Relaxed structures from a DFT study of Al(CH3)2Cl adsorbed on Al-terminated Al3Ta(110) precovered with 17.2 Al per nm²

They can include metastable forms and reference structures, such as a clean host or a free molecule. Learned potentials proposed many of the starting structures, and made any amorphous part.

A slab (Al91C2ClH6Ta18), relaxed in rev-vdW-DF2 with the first 48 atoms held:
118
Lattice="10.8783 0 0 -2.7196 12.8247 0 0 0 27.5" pbc="T T F"
Al 1.36 2.138 6
Al 4.079 2.138 6
Al 6.799 2.138 6
Al 9.518 2.138 6
Al -1.36 6.412 6
Al 1.36 6.412 6
Al 4.079 6.412 6
Al 6.799 6.412 6
Al -1.36 10.687 6
Al 1.36 10.687 6
Al 4.079 10.687 6
Al 6.799 10.687 6
Al 0 0 7.36
Ta 2.72 0 7.36
Al 5.439 0 7.36
Ta 8.159 0 7.36
Ta 0 4.275 7.36
Al 2.72 4.275 7.36
Ta 5.439 4.275 7.36
Al 8.159 4.275 7.36
Al 0 8.55 7.36
Ta 2.72 8.55 7.36
Al 5.439 8.55 7.36
Ta 8.159 8.55 7.36
Al 1.36 2.138 8.72
Al 4.079 2.138 8.72
Al 6.799 2.138 8.72
Al 9.518 2.138 8.72
Al -1.36 6.412 8.72
Al 1.36 6.412 8.72
Al 4.079 6.412 8.72
Al 6.799 6.412 8.72
Al -1.36 10.687 8.72
Al 1.36 10.687 8.72
Al 4.079 10.687 8.72
Al 6.799 10.687 8.72
Ta 0 0 10.079
Al 2.72 0 10.079
Ta 5.439 0 10.079
Al 8.159 0 10.079
Al 0 4.275 10.079
Ta 2.72 4.275 10.079
Al 5.439 4.275 10.079
Ta 8.159 4.275 10.079
Ta 0 8.55 10.079
Al 2.72 8.55 10.079
Ta 5.439 8.55 10.079
Al 8.159 8.55 10.079
Al 1.358 2.137 11.441
Al 4.079 2.136 11.441
Al 6.798 2.134 11.437
Al 9.519 2.135 11.444
Al -1.355 6.414 11.444
Al 1.356 6.414 11.441
Al 4.077 6.411 11.438
Al 6.799 6.411 11.431
Al -1.358 10.686 11.436
Al 1.357 10.685 11.434
Al 4.079 10.686 11.438
Al 6.798 10.684 11.44
Ta 2.72 -0.001 12.734
Ta 5.439 4.271 12.739
Ta 2.712 8.547 12.729
Ta 8.167 8.544 12.742
Ta 5.439 12.817 12.735
Ta -0.004 4.27 12.754
Al 2.715 4.267 12.938
Al 8.157 4.263 12.925
Al 5.436 8.54 12.944
Al 2.718 12.803 12.938
Al 8.161 12.804 12.94
Al 0.004 8.552 12.965
Al 6.808 6.391 14.149
Al 1.371 2.107 14.169
Al 4.088 2.112 14.172
Al 6.8 2.108 14.162
Al 9.528 2.104 14.18
Al -1.349 6.415 14.168
Al 1.352 6.413 14.174
Al 4.078 6.4 14.157
Al -1.355 10.675 14.162
Al 1.357 10.671 14.156
Al 4.076 10.669 14.169
Al 6.797 10.67 14.173
Al 2.673 8.508 15.539
Al 0.072 4.19 15.577
Al 5.479 4.234 15.56
Al 8.188 8.525 15.561
Al 0.004 12.763 15.559
Al 5.438 12.793 15.556
Al 2.791 4.144 15.844
Al 8.2 4.154 15.776
Al 5.433 8.51 15.852
Al 2.721 12.752 15.867
Al 8.164 12.752 15.875
Al -0.031 8.297 16.149
Al 6.85 6.348 16.882
Al 1.378 2.048 16.997
Al 4.115 2.048 17.005
Al 6.817 2.073 16.986
Al 9.541 2.057 17.008
Al 1.489 6.27 16.98
Al 4.133 6.336 16.957
Al -1.356 10.599 16.984
Al 1.336 10.592 16.969
Al 4.068 10.623 16.993
Al 6.788 10.637 17.005
Al -1.261 6.085 17.176
Cl 9.72 5.369 19.451
Al 7.503 6.124 19.506
H 6.592 3.702 19.663
H 8.276 8.592 19.666
C 6.44 4.635 20.228
H 5.362 4.864 20.215
C 7.565 7.956 20.218
H 6.576 8.439 20.167
H 6.73 4.441 21.275
H 7.88 7.947 21.275

A slab (Al91C2ClH6Ta18), relaxed in rev-vdW-DF2 with the first 48 atoms held:
118
Lattice="10.8783 0 0 -2.7196 12.8247 0 0 0 27.5" pbc="T T F"
Al 1.36 2.138 6
Al 4.079 2.138 6
Al 6.799 2.138 6
Al 9.518 2.138 6
Al -1.36 6.412 6
Al 1.36 6.412 6
Al 4.079 6.412 6
Al 6.799 6.412 6
Al -1.36 10.687 6
Al 1.36 10.687 6
Al 4.079 10.687 6
Al 6.799 10.687 6
Al 0 0 7.36
Ta 2.72 0 7.36
Al 5.439 0 7.36
Ta 8.159 0 7.36
Ta 0 4.275 7.36
Al 2.72 4.275 7.36
Ta 5.439 4.275 7.36
Al 8.159 4.275 7.36
Al 0 8.55 7.36
Ta 2.72 8.55 7.36
Al 5.439 8.55 7.36
Ta 8.159 8.55 7.36
Al 1.36 2.138 8.72
Al 4.079 2.138 8.72
Al 6.799 2.138 8.72
Al 9.518 2.138 8.72
Al -1.36 6.412 8.72
Al 1.36 6.412 8.72
Al 4.079 6.412 8.72
Al 6.799 6.412 8.72
Al -1.36 10.687 8.72
Al 1.36 10.687 8.72
Al 4.079 10.687 8.72
Al 6.799 10.687 8.72
Ta 0 0 10.079
Al 2.72 0 10.079
Ta 5.439 0 10.079
Al 8.159 0 10.079
Al 0 4.275 10.079
Ta 2.72 4.275 10.079
Al 5.439 4.275 10.079
Ta 8.159 4.275 10.079
Ta 0 8.55 10.079
Al 2.72 8.55 10.079
Ta 5.439 8.55 10.079
Al 8.159 8.55 10.079
Al 1.36 2.137 11.44
Al 4.082 2.136 11.439
Al 6.797 2.137 11.433
Al 9.519 2.136 11.438
Al 1.362 6.41 11.441
Al 4.075 6.411 11.432
Al 6.802 6.411 11.429
Al 9.518 6.41 11.439
Al -1.357 10.686 11.443
Al 1.364 10.688 11.443
Al 6.798 10.688 11.438
Al 4.076 10.692 11.451
Ta 8.151 0.004 12.727
Ta 0 4.269 12.736
Ta 5.439 4.285 12.744
Ta 2.721 8.546 12.746
Ta 8.158 8.546 12.74
Ta 0.011 12.821 12.744
Al 2.718 4.254 12.948
Al 8.158 4.256 12.938
Al 0.003 8.543 12.935
Al 5.439 8.547 12.902
Al -2.719 12.819 12.943
Al 5.441 0.004 12.97
Al 4.079 6.402 14.147
Al 6.796 6.403 14.14
Al 1.363 2.116 14.174
Al 4.088 2.131 14.171
Al 6.798 2.14 14.155
Al 9.521 2.126 14.167
Al 1.356 6.385 14.172
Al 9.51 6.388 14.171
Al -1.357 10.678 14.176
Al 1.372 10.678 14.177
Al 4.071 10.7 14.196
Al 6.789 10.683 14.169
Al 8.134 0.008 15.53
Al 0.007 4.236 15.556
Al 5.449 4.254 15.57
Al 2.673 8.487 15.564
Al 8.132 8.539 15.563
Al 0.09 12.766 15.563
Al 5.42 8.549 15.714
Al -0.055 8.444 15.821
Al 2.723 4.167 15.904
Al 8.163 4.214 15.886
Al -2.702 12.768 15.858
Al 2.799 12.511 16.239
Al 4.05 6.349 16.916
Al 6.807 6.405 16.925
Al 1.378 2.04 17.007
Al 4.127 2.019 16.978
Al 6.808 2.057 16.974
Al 9.541 2.087 16.999
Al 1.348 6.333 16.982
Al 9.504 6.35 16.994
Al 1.25 10.505 17.014
Al -1.419 10.614 16.996
Al 6.725 10.667 16.965
Al 4.046 10.283 17.292
H 7.52 8.706 19.212
Al 5.314 7.265 19.343
Cl 3.833 9.081 19.391
C 7.053 8.005 19.921
H 7.779 7.202 20.128
H 4.933 4.87 20.215
H 3.37 5.717 20.157
C 4.438 5.84 20.389
H 6.878 8.554 20.863
H 4.528 6.073 21.464

A slab (Al91C2ClH6Ta18), relaxed in rev-vdW-DF2 with the first 48 atoms held:
118
Lattice="10.8783 0 0 -2.7196 12.8247 0 0 0 27.5" pbc="T T F"
Al 1.36 2.138 6
Al 4.079 2.138 6
Al 6.799 2.138 6
Al 9.518 2.138 6
Al -1.36 6.412 6
Al 1.36 6.412 6
Al 4.079 6.412 6
Al 6.799 6.412 6
Al -1.36 10.687 6
Al 1.36 10.687 6
Al 4.079 10.687 6
Al 6.799 10.687 6
Al 0 0 7.36
Ta 2.72 0 7.36
Al 5.439 0 7.36
Ta 8.159 0 7.36
Ta 0 4.275 7.36
Al 2.72 4.275 7.36
Ta 5.439 4.275 7.36
Al 8.159 4.275 7.36
Al 0 8.55 7.36
Ta 2.72 8.55 7.36
Al 5.439 8.55 7.36
Ta 8.159 8.55 7.36
Al 1.36 2.138 8.72
Al 4.079 2.138 8.72
Al 6.799 2.138 8.72
Al 9.518 2.138 8.72
Al -1.36 6.412 8.72
Al 1.36 6.412 8.72
Al 4.079 6.412 8.72
Al 6.799 6.412 8.72
Al -1.36 10.687 8.72
Al 1.36 10.687 8.72
Al 4.079 10.687 8.72
Al 6.799 10.687 8.72
Ta 0 0 10.079
Al 2.72 0 10.079
Ta 5.439 0 10.079
Al 8.159 0 10.079
Al 0 4.275 10.079
Ta 2.72 4.275 10.079
Al 5.439 4.275 10.079
Ta 8.159 4.275 10.079
Ta 0 8.55 10.079
Al 2.72 8.55 10.079
Ta 5.439 8.55 10.079
Al 8.159 8.55 10.079
Al 1.359 2.134 11.44
Al 4.081 2.136 11.436
Al 6.796 2.135 11.433
Al 9.518 2.136 11.438
Al -1.36 6.409 11.437
Al 1.361 6.41 11.444
Al 4.077 6.412 11.44
Al 6.799 6.411 11.441
Al -1.359 10.686 11.431
Al 1.364 10.689 11.444
Al 4.076 10.689 11.441
Al 6.796 10.686 11.438
Ta 0 4.267 12.735
Ta 5.439 4.274 12.733
Ta 8.159 8.546 12.739
Ta 0.008 12.819 12.741
Ta 5.432 12.822 12.729
Ta 2.715 8.545 12.754
Al 2.722 4.254 12.94
Al 8.158 4.254 12.939
Al -0.002 8.538 12.925
Al 5.435 8.542 12.938
Al 8.156 12.816 12.944
Al 5.443 0.002 12.965
Al -1.35 10.667 14.149
Al 1.358 2.121 14.173
Al 4.085 2.125 14.161
Al 6.796 2.121 14.156
Al 9.515 2.119 14.169
Al 1.369 6.379 14.18
Al 4.091 6.382 14.169
Al 6.808 6.387 14.172
Al 9.519 6.383 14.163
Al 1.371 10.69 14.168
Al 4.071 10.688 14.174
Al 6.797 10.675 14.157
Al 5.392 12.783 15.539
Al -0.002 4.243 15.556
Al 5.443 4.213 15.559
Al 2.792 8.464 15.576
Al 8.198 8.509 15.561
Al 0.029 12.8 15.559
Al 0.04 8.427 15.775
Al 5.511 8.419 15.844
Al 2.725 4.202 15.875
Al 8.16 4.202 15.867
Al 8.152 12.784 15.852
Al 2.688 12.57 16.152
Al -1.309 10.622 16.882
Al 4.083 2.049 16.983
Al 6.774 2.042 16.969
Al 1.348 2.087 17.005
Al 9.507 2.073 16.993
Al -1.342 6.347 16.986
Al 1.383 6.332 17.007
Al 4.097 6.322 16.997
Al 6.835 6.322 17.004
Al 4.209 10.543 16.98
Al 6.852 10.61 16.957
Al 1.459 10.356 17.176
Cl 1.559 9.63 19.448
Al -0.646 10.42 19.506
H 2.89 0.05 19.647
H -1.617 8.022 19.663
C -1.73 8.953 20.24
C -0.551 12.256 20.204
H -1.531 12.756 20.15
H 8.077 9.213 20.253
H -1.422 8.741 21.278
H -0.235 12.249 21.261

A slab (Al91C2ClH6Ta18), relaxed in rev-vdW-DF2 with the first 48 atoms held:
118
Lattice="10.8783 0 0 -2.7196 12.8247 0 0 0 27.5" pbc="T T F"
Al 1.36 2.138 6
Al 4.079 2.138 6
Al 6.799 2.138 6
Al 9.518 2.138 6
Al -1.36 6.412 6
Al 1.36 6.412 6
Al 4.079 6.412 6
Al 6.799 6.412 6
Al -1.36 10.687 6
Al 1.36 10.687 6
Al 4.079 10.687 6
Al 6.799 10.687 6
Al 0 0 7.36
Ta 2.72 0 7.36
Al 5.439 0 7.36
Ta 8.159 0 7.36
Ta 0 4.275 7.36
Al 2.72 4.275 7.36
Ta 5.439 4.275 7.36
Al 8.159 4.275 7.36
Al 0 8.55 7.36
Ta 2.72 8.55 7.36
Al 5.439 8.55 7.36
Ta 8.159 8.55 7.36
Al 1.36 2.138 8.72
Al 4.079 2.138 8.72
Al 6.799 2.138 8.72
Al 9.518 2.138 8.72
Al -1.36 6.412 8.72
Al 1.36 6.412 8.72
Al 4.079 6.412 8.72
Al 6.799 6.412 8.72
Al -1.36 10.687 8.72
Al 1.36 10.687 8.72
Al 4.079 10.687 8.72
Al 6.799 10.687 8.72
Ta 0 0 10.079
Al 2.72 0 10.079
Ta 5.439 0 10.079
Al 8.159 0 10.079
Al 0 4.275 10.079
Ta 2.72 4.275 10.079
Al 5.439 4.275 10.079
Ta 8.159 4.275 10.079
Ta 0 8.55 10.079
Al 2.72 8.55 10.079
Ta 5.439 8.55 10.079
Al 8.159 8.55 10.079
Al 1.36 2.141 11.442
Al 4.078 2.139 11.439
Al 6.801 2.139 11.433
Al 9.515 2.141 11.44
Al 1.359 6.415 11.442
Al 4.08 6.414 11.437
Al 9.516 6.412 11.44
Al -1.36 10.689 11.43
Al 1.359 10.69 11.439
Al 4.079 10.688 11.437
Al 6.8 10.688 11.428
Al 6.802 6.411 11.451
Ta 2.715 0.008 12.745
Ta 8.162 0 12.744
Ta -0.01 4.284 12.747
Ta 5.447 4.277 12.729
Ta 2.72 8.556 12.731
Ta 8.16 8.56 12.742
Al -0.001 0.025 12.94
Al 5.439 0.021 12.943
Al 2.721 4.295 12.95
Al 0 8.558 12.927
Al 5.438 8.557 12.915
Al 8.155 4.289 12.97
Al -1.352 10.708 14.141
Al 6.803 10.706 14.138
Al 1.361 2.178 14.18
Al 4.076 2.163 14.169
Al 6.797 2.156 14.151
Al 9.509 2.17 14.169
Al 1.365 6.436 14.177
Al 4.095 6.439 14.17
Al 6.806 6.421 14.2
Al 9.51 6.434 14.174
Al 1.368 10.712 14.167
Al 4.082 10.71 14.16
Al 5.466 4.295 15.531
Al 8.218 8.643 15.542
Al 2.729 0.073 15.569
Al 8.136 0.093 15.57
Al -0.082 4.359 15.565
Al 2.773 8.597 15.55
Al 0.081 8.688 15.812
Al 5.47 8.663 15.76
Al 5.441 0.092 15.889
Al -0.006 0.186 15.852
Al 2.719 4.378 15.88
Al 8.074 4.651 16.253
Al -1.332 10.796 16.922
Al 6.783 10.829 16.896
Al 4.059 2.219 17.003
Al 1.349 2.275 17.013
Al 6.792 2.263 16.978
Al 9.467 2.309 16.984
Al 1.449 6.538 17
Al 4.2 6.506 16.974
Al -1.217 6.632 17.007
Al 1.396 10.771 16.985
Al 4.08 10.75 16.969
Al 6.876 6.918 17.306
Cl 7.165 8.124 19.43
Al 8.028 10.293 19.407
H -0.439 9.295 19.672
H 5.683 11.255 20.044
H -0.452 11.016 20.135
H 6.925 12.53 20.071
C -1.034 10.081 20.16
C 6.728 11.472 20.31
H -1.169 9.797 21.22
H 6.834 11.35 21.402

A slab (Al91C2ClH6Ta18), relaxed in rev-vdW-DF2 with the first 48 atoms held:
118
Lattice="10.8783 0 0 -2.7196 12.8247 0 0 0 27.5" pbc="T T F"
Al 1.36 2.138 6
Al 4.079 2.138 6
Al 6.799 2.138 6
Al 9.518 2.138 6
Al -1.36 6.412 6
Al 1.36 6.412 6
Al 4.079 6.412 6
Al 6.799 6.412 6
Al -1.36 10.687 6
Al 1.36 10.687 6
Al 4.079 10.687 6
Al 6.799 10.687 6
Al 0 0 7.36
Ta 2.72 0 7.36
Al 5.439 0 7.36
Ta 8.159 0 7.36
Ta 0 4.275 7.36
Al 2.72 4.275 7.36
Ta 5.439 4.275 7.36
Al 8.159 4.275 7.36
Al 0 8.55 7.36
Ta 2.72 8.55 7.36
Al 5.439 8.55 7.36
Ta 8.159 8.55 7.36
Al 1.36 2.138 8.72
Al 4.079 2.138 8.72
Al 6.799 2.138 8.72
Al 9.518 2.138 8.72
Al -1.36 6.412 8.72
Al 1.36 6.412 8.72
Al 4.079 6.412 8.72
Al 6.799 6.412 8.72
Al -1.36 10.687 8.72
Al 1.36 10.687 8.72
Al 4.079 10.687 8.72
Al 6.799 10.687 8.72
Ta 0 0 10.079
Al 2.72 0 10.079
Ta 5.439 0 10.079
Al 8.159 0 10.079
Al 0 4.275 10.079
Ta 2.72 4.275 10.079
Al 5.439 4.275 10.079
Ta 8.159 4.275 10.079
Ta 0 8.55 10.079
Al 2.72 8.55 10.079
Ta 5.439 8.55 10.079
Al 8.159 8.55 10.079
Al 1.361 2.139 11.443
Al 4.078 2.139 11.44
Al 6.798 2.14 11.44
Al 9.518 2.139 11.438
Al -1.358 6.414 11.434
Al 1.357 6.414 11.434
Al 4.08 6.413 11.437
Al 6.798 6.416 11.44
Al -1.356 10.685 11.444
Al 1.356 10.686 11.441
Al 4.077 10.689 11.44
Al 6.8 10.689 11.429
Ta 8.158 0.004 12.74
Ta 0 4.276 12.732
Ta 5.441 4.283 12.735
Ta 2.712 8.551 12.732
Ta 8.167 8.557 12.738
Ta 2.716 0.006 12.755
Al -0.002 0.012 12.926
Al 5.434 0.009 12.939
Al 2.72 4.298 12.939
Al 8.16 4.296 12.937
Al 5.438 8.559 12.945
Al 0.002 8.55 12.965
Al 6.809 10.707 14.143
Al 1.368 2.174 14.177
Al 4.09 2.171 14.17
Al 6.809 2.164 14.168
Al 9.52 2.167 14.167
Al -1.358 6.425 14.154
Al 1.354 6.429 14.159
Al 4.079 6.431 14.168
Al 6.798 6.43 14.174
Al -1.348 10.685 14.172
Al 1.352 10.688 14.172
Al 4.078 10.7 14.163
Al 2.666 8.595 15.543
Al 8.207 0.041 15.562
Al 2.794 0.094 15.575
Al -0.002 4.339 15.558
Al 5.443 4.309 15.559
Al 8.189 8.573 15.553
Al 5.517 0.12 15.843
Al 0.045 0.15 15.782
Al 8.163 4.341 15.86
Al 2.722 4.362 15.873
Al 5.434 8.59 15.852
Al -0.037 8.813 16.171
Al 6.859 10.759 16.879
Al 1.387 2.243 17.007
Al 4.101 2.226 16.995
Al 6.835 2.216 17.006
Al 9.537 2.22 16.988
Al -1.36 6.495 16.975
Al 1.331 6.514 16.975
Al 4.069 6.488 16.997
Al 6.788 6.459 17.001
Al 1.494 10.832 16.984
Al 4.14 10.759 16.964
Al -1.258 11.04 17.175
Cl -1.145 11.779 19.444
Al 7.536 10.971 19.503
H 9.272 0.54 19.652
H 8.369 8.522 19.653
H 6.664 8.631 20.147
C 7.64 9.137 20.205
H 5.372 12.17 20.241
C 6.442 12.434 20.23
H 7.95 9.149 21.264
H 6.747 12.649 21.269

A slab (Al90Ta18), relaxed in rev-vdW-DF2 with the first 48 atoms held:
108
Lattice="10.8783 0 0 -2.7196 12.8247 0 0 0 27.5" pbc="T T F"
Al 1.36 2.138 6
Al 4.079 2.138 6
Al 6.799 2.138 6
Al 9.518 2.138 6
Al -1.36 6.412 6
Al 1.36 6.412 6
Al 4.079 6.412 6
Al 6.799 6.412 6
Al -1.36 10.687 6
Al 1.36 10.687 6
Al 4.079 10.687 6
Al 6.799 10.687 6
Al 0 0 7.36
Ta 2.72 0 7.36
Al 5.439 0 7.36
Ta 8.159 0 7.36
Ta 0 4.275 7.36
Al 2.72 4.275 7.36
Ta 5.439 4.275 7.36
Al 8.159 4.275 7.36
Al 0 8.55 7.36
Ta 2.72 8.55 7.36
Al 5.439 8.55 7.36
Ta 8.159 8.55 7.36
Al 1.36 2.138 8.72
Al 4.079 2.138 8.72
Al 6.799 2.138 8.72
Al 9.518 2.138 8.72
Al -1.36 6.412 8.72
Al 1.36 6.412 8.72
Al 4.079 6.412 8.72
Al 6.799 6.412 8.72
Al -1.36 10.687 8.72
Al 1.36 10.687 8.72
Al 4.079 10.687 8.72
Al 6.799 10.687 8.72
Ta 0 0 10.079
Al 2.72 0 10.079
Ta 5.439 0 10.079
Al 8.159 0 10.079
Al 0 4.275 10.079
Ta 2.72 4.275 10.079
Al 5.439 4.275 10.079
Ta 8.159 4.275 10.079
Ta 0 8.55 10.079
Al 2.72 8.55 10.079
Ta 5.439 8.55 10.079
Al 8.159 8.55 10.079
Al 1.359 2.138 11.439
Al 4.08 2.137 11.439
Al 6.798 2.137 11.439
Al 9.519 2.137 11.439
Al -1.36 6.413 11.438
Al 1.359 6.413 11.44
Al 4.079 6.412 11.438
Al 6.799 6.412 11.439
Al -1.359 10.687 11.44
Al 1.359 10.687 11.439
Al 4.08 10.687 11.44
Al 6.799 10.687 11.439
Ta 2.719 0 12.735
Ta 8.158 0 12.735
Ta -0.001 4.274 12.734
Ta 5.439 4.274 12.734
Ta 2.719 8.549 12.736
Ta 8.159 8.549 12.736
Al 2.72 4.272 12.941
Al 8.159 4.272 12.942
Al 0 8.546 12.942
Al 5.439 8.547 12.944
Al 2.719 12.821 12.943
Al 8.158 12.821 12.943
Al 1.359 2.135 14.167
Al 4.08 2.135 14.169
Al 6.798 2.135 14.167
Al 9.519 2.135 14.168
Al 1.36 6.408 14.17
Al 4.078 6.408 14.166
Al 6.799 6.408 14.17
Al 9.517 6.408 14.167
Al -1.359 10.684 14.171
Al 1.36 10.684 14.167
Al 4.08 10.685 14.17
Al 6.798 10.684 14.167
Al -0.002 4.268 15.555
Al 5.438 4.269 15.554
Al 2.724 8.542 15.558
Al 8.159 8.542 15.557
Al 0.001 12.817 15.557
Al 5.44 12.819 15.556
Al 2.717 4.263 15.866
Al 8.158 4.264 15.872
Al 0.002 8.537 15.868
Al 5.44 8.536 15.881
Al -2.718 12.814 15.873
Al 2.72 12.815 15.872
Al 1.358 2.129 16.988
Al 4.08 2.129 16.988
Al 6.798 2.128 16.988
Al 9.519 2.127 16.987
Al -1.358 6.401 16.989
Al 1.36 6.399 16.991
Al 4.079 6.396 16.989
Al 6.801 6.397 16.993
Al -1.357 10.676 16.991
Al 1.36 10.676 16.989
Al 4.081 10.679 16.99
Al 6.799 10.677 16.988
